Computed values

Within rev-vdW-DF2, the band of the antisymmetric B-H stretch of BH2 bonded to Si (one mode per cell) at the reacting site after the step BH3(g) → BH2* + H* (at an adatom and the nearest rest atom (bare Si and bare Si)) on clean Si(111)-2×2 with adatoms (cell covering 1.5 square nanometres) (remark: not checked against measurements; the product may have lower forms) is found to have an out-of-plane IR intensity per cell of 0.0 km/mol.

The band of the Si-O stretch of OH bonded to Si (mixed with the motion of the slab's own bonds; the lower in wavenumber of 2 such; one mode per cell) on α-quartz SiO2(0001) with 9.7 geminal silanols per nm² (1.4 nm² cell) was studied in r2SCAN+rVV10 (remark: not checked against measurements; less sure, as it couples to atoms that were held), where its out-of-plane IR intensity per cell equals 430 km/mol.